Computed values

Calculations on tetragonal SrY in P4/nmm, no. 129 with DFT (r2SCAN) yield a magnetic moment of 0.13 μB/atom.